Computed values

* La13Tc2Ag4 (space group Immm), no spin: DFT-r2SCAN V/N 31.7 Å³/atom
* Co2VAl (space group Fm-3m): DFT-r2SCAN D_calc 6.95 g/cm3, decomposition energy (negative if stable) -81 meV atom⁻¹, cohesive energy 4.87 eV per atom, DOS at E_F 0.28 per eV per atom
* Rb₃BO₃ (space group P1̄): DFT-PBE V/N 22.3 Å³/atom
* Cu₃O₄ (space group C2/m): r²SCAN+rVV10 theoretical band gap 0.00 eV